AlB2-type TaB2 (#191), dilute F on the B site (F_B) by r²SCAN (remark: with a chemical potential of -0.46 eV for the replaced atom) -> solution energy referenced to the solute's elemental chemical potential 0.57 eV
β-W, dilute S solute by r²SCAN (remark: it replaces W) -> solution energy referenced to the solute's elemental chemical potential 2.10 eV, ΔV on adding the solute -1.9 Å³ per solute atom